[r²SCAN+rVV10] monoclinic C12H14CaN2O8 (#12): average Bader volume of Ca = 11.7 Å3, average Bader volume of C = 8.0 Å3, average Bader volume of O = 17.0 Å3, average Bader volume of N = 12.7 Å3, average Bader volume of H = 4.4 Å3
[DFT-r2SCAN] orthorhombic SnFe5 (#65): average Bader volume of Fe = 12.3 Å3, average Bader volume of Sn = 17.5 Å3